When a primary knock-on boron atom in BN (hexagonal BN structure, bonded to 3 N, 192-atom cell at 0 K, at r2SCAN+rVV10's lattice, kicked about 3° off [-1010], 3° from pointing at a bonded neighbour, on a line that passes 0.1 Å from the N atom 1.4 Å ahead, one trajectory after a recoil of 39.1 eV) is calculated with r2SCAN molecular dynamics, the potential energy over the perfect crystal's (at 23.23 fs) is 24.89 eV, the potential energy over the perfect crystal's (at 35.59 fs) is 28.62 eV, the potential energy over the perfect crystal's (at 52.07 fs) is 23.71 eV, the potential energy over the perfect crystal's (at 76.81 fs) is 22.17 eV, the potential energy over the perfect crystal's (at 116.11 fs) is 18.72 eV and the potential energy over the perfect crystal's (at 171.15 fs) is 17.06 eV.
When a primary knock-on gallium atom in cubic GaSb (F-43m, no. 216) (single 8.29 eV recoil event in a 144-atom cell at 0 K, 4-fold Sb coordination, launched ~3° from [110] and 38° from the vector to a bonded neighbour, initial line of flight passing 0.2 Å from the Ga atom 4.3 Å ahead) is calculated with RPBE on r2SCAN geometries (remark: not checked against measurements), the potential energy over the perfect crystal's (at the trajectory's highest frame) is 6.20 eV.
When a primary knock-on silicon atom in Si2N2O (sinoite structure, c < b < a, PKA bonded to 3 N and 1 O, 200-atom cell, 0 K, recoil along [-0.32 1 -0.84], 36° from the nearest bond direction, impact parameter 1.0 Å to the O atom 3.6 Å ahead, single trajectory at E_PKA = 61.6 eV) is calculated with HSE06 on r2SCAN geometries (remark: not checked against measurements), the potential energy over the perfect crystal's (at the trajectory's highest frame) is 47.01 eV.
When a recoiling Hf atom in HfO2 (monoclinic baddeleyite structure, axes a < b < c, β = 99°, bonded to 7 O, 192-atom cell at 0 K, kicked along [-0.6 -0.44 1], 25° from pointing at a bonded neighbour, on a line that passes 0.9 Å from the O atom 2.0 Å ahead, one trajectory after a recoil of 17.2 eV) is calculated with r²SCAN (remark: not checked against measurements; may be off, as a trajectory didn't conserve energy well), the potential energy over the perfect crystal's (at the trajectory's highest frame) is 11.82 eV.
We ran PBEsol on r2SCAN geometries on a primary knock-on tellurium atom in Sb2Te3 (tetradymite structure, primary knock-on atom coordinated by 3 Sb, 140-atom simulation cell at 0 K with the r2SCAN+rVV10 lattice, Miller-Bravais recoil direction [0.93 -1 0.07 -0.01], 36° from the nearest bond direction, straight-line path passing 1.8 Å from the Sb atom 2.4 Å ahead, single 8.29 eV recoil event) (remark: not checked against measurements) and found that its potential energy over the perfect crystal's (at the trajectory's highest frame) is 5.62 eV.
We ran r2SCAN molecular dynamics on a primary knock-on nitrogen atom in hexagonal GaN (P63mc, no. 186) (wurtzite phase, primary knock-on atom with 4 Ga nearest neighbors, 192-atom simulation cell, T = 0 K, initial velocity toward one of them ~3° off the bond, 3° from the vector to a nearest neighbor and 71° from the c-axis, aimed 0.1 Å wide of the Ga atom 1.9 Å ahead, one 29.7 eV recoil event) and found that its potential energy over the perfect crystal's (at 25.94 fs) is 10.37 eV, its potential energy over the perfect crystal's (at 39 fs) is 20.00 eV, its potential energy over the perfect crystal's (at 58.17 fs) is 20.29 eV, its potential energy over the perfect crystal's (at 88.88 fs) is 23.60 eV, its potential energy over the perfect crystal's (at 132.32 fs) is 20.18 eV and its potential energy over the perfect crystal's (at 195.67 fs) is 14.44 eV.
We ran PBEsol on r2SCAN geometries on a recoiling N atom in Si3N4 (β-Si3N4 structure, on a threefold axis, bonded to 3 Si, 182-atom cell at 0 K, kicked about 3° off the line of one of its bonds, towards that neighbour, 3° from pointing at a bonded neighbour, 87° from the c axis, on a line that passes 0.1 Å from the Si atom 1.7 Å ahead, one trajectory after a recoil of 51.4 eV) (remark: not checked against measurements) and found that its potential energy over the perfect crystal's (at the trajectory's highest frame) is 38.09 eV.